compound & case & method & remark & median log10 gas permeability over 5 cells (mol·m⁻¹·s⁻¹·Pa⁻¹, dilute limit, 200 °C) & median log10 gas permeability over 5 cells (mol·m⁻¹·s⁻¹·Pa⁻¹, dilute limit, 400 °C) & median log10 gas permeability over 5 cells (mol·m⁻¹·s⁻¹·Pa⁻¹, dilute limit, 900 °C) \\
\hline
Y$_2$Si$_2$O$_7$ in the amorphous state & one H2O molecule & transition-state theory on r2SCAN+rVV10 & not checked against measurements; a learned potential made the glass; for the intact gas, which may also react with the glass; uncertain by an order of magnitude or more; a real film may be far more permeable; in some cells the gas reacts beyond the saddle, or a lower path may be missing, or what the saddle joins is unconfirmed, or the barrier is only a lower bound for its path, or one of the path's saddles is unconfirmed, so the barrier may be too low, or the top is approximate, as no saddle converged & -30.1 & -26.0 & -21.6 \\